First-principles data

## NaInCl4 (sodium tetrachloroindate) [I-4]
WC results
conduction-band effective mass: 0.99 m₀

## CaPdO3 [Cmcm]
TASK results
conduction-band effective mass: 1.13 m₀

## Ca4Al3GaAs4O4 [P1]
PBEsol results
conduction-band effective mass: 0.23 m₀

## In2Br4ICl [Cm]
r2SCAN+D3(BJ) results
remark: doubtful
conduction-band effective mass: 0.99 m₀